Calculated properties

amorphous InGaZnO4 (cooled at 270 K/ps), O atom (bonded to 1 In and 3 Ga; to 1 In and 2 Ga without the defect; 2.65 Å from the defect) at an O vacancy (charge 0; the missing O was bonded to 1 Ga and 2 Zn; nearest metals Ga at 1.5 Å, Zn at 1.7 Å, Zn at 1.9 Å, Ga at 2.7 Å and Ga at 2.7 Å) / LAK on r2SCAN geometries (remark: such values missed their lab check; a learned potential made the glass; includes a lasting rearrangement of the glass) / oxygen-17 quadrupolar coupling C_Q 1.64 MHz